Computed values

| crystal | case | theory | remark | result |
|---|---|---|---|---|
| H-terminated Si(111) with 5.2 H per nm² replaced by F | one impact of a neutral 25 eV Ar atom, at normal incidence onto a 0 K slab, aimed 0.1 Å from the highest Si, flight line 0.10 Å from H (1.5 Å above the top) and 0.10 Å from Si (at the top), depth below the top host atom, heights above it negative | r2SCAN molecular dynamics | one trajectory, not a mean | gain in potential energy (at 35.3 fs) 7.57 eV; gain in potential energy (at 46.9 fs) 9.27 eV; gain in potential energy (at 114.7 fs) 15.69 eV; gain in potential energy (at 195.7 fs) 13.29 eV; gain in potential energy (at 249.7 fs) 11.43 eV; gain in potential energy (at 291.7 fs) 11.26 eV |
| initially clean Cu(111) surface with F at a coverage of 4.6 × 10¹⁴ cm⁻² | recoil ejection of Cu from the surface, out-of-plane outward kick to Cu, recoil energy 5.57 eV, surface bonds 9 Cu-Cu and 1 Cu-F, 1.45 Å below the highest atom, 0.66 nm² cell, T 0 K, one MD run | r2SCAN molecular dynamics | may be off, as the trajectory didn't conserve energy well | gain in potential energy (at 126.94 fs) 4.43 eV; gain in potential energy (at 162.9 fs) 4.71 eV |
| aminated monoclinic HfO2(001), with 3.8 bridging NH2 and 3.8 bridging OH per nm², then modified (NH2 replaced by Cl: 0.9 per nm²) | recoil ejection of HfCl from the surface, kick along the outward normal to the group HfCl as a whole, which has 5 Hf-O bonds to the surface and whose Hf lies 2.54 Å below the highest atom, 1.06 nm² cell at 0 K, one trajectory after a recoil of 17.14 eV | r2SCAN molecular dynamics | may be off, as the trajectory didn't conserve energy well | gain in potential energy (at 281.8 fs) 12.08 eV; gain in potential energy (at 314.8 fs) 12.45 eV; gain in potential energy (at 347.8 fs) 12.75 eV |
| molybdenum (110) with 0.5 monolayer of adsorbed oxygen in threefold hollow sites, forming a (2×1) superstructure | one impact of a neutral 50 eV Ar atom, incident along the normal, on a line that passes 0.97 Å from Mo 0.1 Å below the top and 1.70 Å from Mo at the top, slab at 0 K, depths below the host's highest atom, negative above it | r2SCAN molecular dynamics | one trajectory, not a mean | gain in potential energy (at 0.8 fs) -0.04 eV; gain in potential energy (at 5 fs) -0.02 eV; gain in potential energy (at 9.2 fs) 0.24 eV; gain in potential energy (at 13.4 fs) 1.51 eV; gain in potential energy (at 17.8 fs) 8.75 eV; gain in potential energy (at 21.8 fs) 24.35 eV |
| initially bare W(110), then modified (added Cl: 7.1 per nm²) | recoil ejection of WCl from the surface, kick along the outward normal to the group WCl as a whole with ligands that it shared with its neighbours, which has 10 W-W, 1 W-Cl and 2 Cl-W bonds to the surface and whose W lies 1.93 Å below the highest atom, 0.85 nm² cell at 0 K, one trajectory after a recoil of 12.68 eV | r2SCAN molecular dynamics | - | gain in potential energy (at 16.15 fs) 1.39 eV; gain in potential energy (at 33.79 fs) 3.41 eV; gain in potential energy (at 53.72 fs) 4.62 eV; gain in potential energy (at 76.16 fs) 6.67 eV; gain in potential energy (at 101.92 fs) 8.03 eV; gain in potential energy (at 136.14 fs) 9.51 eV |
| initially clean Al(110) surface with Br at a coverage of 4.4 × 10¹⁴ cm⁻² | recoil ejection of AlBr from the surface, T = 0 K, supercell area 0.90 nm², one trajectory following a 3.15 eV outward normal recoil of the whole AlBr species, with its Al atom 2.31 Å deeper than the topmost atom and 7 Al–Al bonds to the surface | r2SCAN molecular dynamics | - | gain in potential energy (at 280.33 fs) 2.54 eV; gain in potential energy (at 381.62 fs) 2.66 eV |
| initially bare β-Si3N4(10-10), then modified (2 N replaced by 3 O: 0.8 per nm²) | recoil ejection of Si from the surface, kick along the outward normal to the Si atom, which has 3 Si-N and 1 Si-O bonds to the surface and lies 2.20 Å below the highest atom, 1.32 nm² cell at 0 K, one trajectory after a recoil of 22.26 eV | r2SCAN molecular dynamics | - | gain in potential energy (at 4.44 fs) 2.12 eV; gain in potential energy (at 9.16 fs) 4.41 eV; gain in potential energy (at 13.32 fs) 5.78 eV; gain in potential energy (at 18.73 fs) 8.17 eV; gain in potential energy (at 23.74 fs) 9.95 eV; gain in potential energy (at 30.65 fs) 12.57 eV |
| initially clean a-InGaZnO₄ carrying 6.0 HCl per square nanometre | recoil ejection of Cl from the surface, 5.093 eV Cl recoil perpendicular to and away from the surface, site 0.59 Å below the outermost atom, 1 Cl–Zn surface bond, cell area 1.16 nm², 0 K, one run | r2SCAN molecular dynamics | a learned potential made the glass | gain in potential energy (at 101.8 fs) 3.65 eV |